Calculated properties

At the DFT (PBEsol) level, the Σ3 (774)/(558) ATGB with a [1-10] tilt axis in bcc-Mo (remark: not checked against measurements) shows a separation energy of 4.82 J m-2.
At the DFT (PBEsol) level, symmetric [1-100] tilt GB on the (11-26) plane in hcp Ru (remark: not checked against measurements) shows a separation energy of 5.27 J m-2.
According to DFT (PBEsol), the Σ13 (510)[001] symmetric tilt grain boundary in fcc Cu (remark: not checked against measurements) has a separation energy of 2.92 J m-2.
According to DFT (PBEsol), bcc-W(001)/F/bcc-W(001) with an interfacial F areal density of 8.3 nm⁻² (listed from the bottom up, close-packed rows parallel) (remark: the same calculation in r2SCAN missed its lab check; an idealized interface) has a work of separation along the weakest cleavage plane of 3.00 J m-2.
According to DFT (PBEsol), the Σ55 (756)[11-2] symmetric tilt grain boundary in fcc Rh (remark: not checked against measurements) has a separation energy of 3.98 J m-2.
According to RPBE, the CsCl-type RuAl(110) / 12.7 Cl atoms per nm² / CsCl-type RuAl(110) junction (listed from the bottom up, close-packed rows parallel) (remark: the same calculation in r2SCAN missed its lab check; an idealized interface; a small or negative work is unsure) has a work of separation along the weakest cleavage plane of -0.03 J m-2.
According to DFT (PBEsol), the Σ33 (225)[1-10] STGB in FCC Au (remark: not checked against measurements; a lower structure may exist; the work of separation may be too high; may not be converged; may depend on the cell's size) has a separation energy of 2.00 J m-2.
According to DFT (r2SCAN), the Σ33 (714)[11-2] STGB in FCC Al (remark: not checked against measurements) has a separation energy of 1.62 J m-2.
At the DFT (PBEsol) level, the Σ3 (110)/(114)[1-10] asymmetric tilt grain boundary in bcc Fe (remark: not checked against measurements; a lower structure may exist; the boundary has opposed moments; the cleaved cell has opposed moments) shows a separation energy of 4.50 J m-2.
At the RPBE level, a (31-43) twin in MoP (WC prototype) (remark: not checked against measurements) shows a separation energy of 2.31 J m-2.
At the DFT (r2SCAN) level, the fluorite CoSi2(111)/CoSi2(111) interface (Si termination on both sides) with 8.2 × 10¹⁴ F atoms/cm² (listed from the bottom up, close-packed rows parallel, the two leads aligned) (remark: this method missed its lab check; an idealized interface; a lower structure may exist) shows a work of separation along the weakest cleavage plane of 0.88 J m-2.
At the hybrid DFT (HSE06) level, the Σ9 (111)/(-1-15)[1-10] asymmetric tilt grain boundary in diamond-cubic Si (remark: not checked against measurements) shows a separation energy of 2.59 J m-2.
At the DFT (r2SCAN) level, the Σ41 (338)[1-10] symmetric tilt grain boundary in bcc Nb (remark: not checked against measurements; may depend on the cell's size) shows a separation energy of 4.17 J m-2.
According to RPBE, the Σ73 (830)[001] symmetric tilt grain boundary in fcc Ir (remark: not checked against measurements) has a separation energy of 3.93 J m-2.
According to DFT (PBEsol), the Σ9 (552)/(-1-12)[1-10] asymmetric tilt grain boundary in CsCl-type NiAl (remark: not checked against measurements; the cut leaves faces that lie above the crystal's plain ones; may depend on the cell's size) has a separation energy of 3.45 J m-2.